Within DFT (PBE), the (110) surface of B2 HfRu (space group Pm-3m) (9.1 Å film) is found to have a work function of 4.4 eV.
Ga5P4Sb (space group Imm2) was studied in DFT (PBEsol), where its electron effective mass equals 0.07 m_e.
Within DFT (PBEsol), Al2GaIn2P5 (space group R3m) is found to have a calculated smallest direct gap of 1.106 eV.
Within PET-OMAD-S (machine-learned potential), a sheet of α-GeSe (space group Pnma) (1 layer) (remark: doubtful: it includes the strain energy of another functional's geometry) is found to have a formation energy of -0.2 eV/atom.
The (010) face of Mo2W2Nb (space group Cm) (4.5 Å film) was studied in DFT (PBE), where its mean distance to the nearest neighbour equals 2.583 Å, its distance between the film's outermost nuclei equals 2.445 Å and its shortest distance between two atoms equals 2.553 Å.
Within DFT (PBEsol), ZnCd3S4 (space group Amm2) is found to have a volume of 23 Å³/atom.
Within DFT-LDA, the (001) surface of Tc (space group Fm-3m) (7.7 Å film) (remark: doubtful: it includes the strain energy of another functional's geometry) is found to have a surface energy of 3.5 J/m2.
The (110) face of AuCoMn2 (space group P4/mmm) (4.2 Å film) was studied in DFT (PBEsol) (remark: not the ground state; doubtful: differences from other cells or methods may come from unequal k-meshes, smearings or other settings), where its largest spin moment on one atom equals 3.447 μB.
Within SCAN, a 2D slab of GeS is found to have an electron affinity of 3.2 eV.
Pb2SSe (space group P4/mmm) was studied in DFT (PBEsol), where its lattice constant a equals 4.247 Å, its lattice constant c equals 6.002 Å, its density equals 8.057 g/cm³, its mean distance to the nearest neighbour equals 3.001 Å and its shortest distance between two atoms equals 3.001 Å.
Within MACE-MPA-0 (machine-learned potential), the (110) face of Heusler Ni2MnGe (space group Fm-3m) (4.0 Å film) is found to have a surface energy of 1.3 J/m2.
Within DFT (PBEsol), HfZrO4 (space group Pc) is found to have a volume of 11 Å³/atom.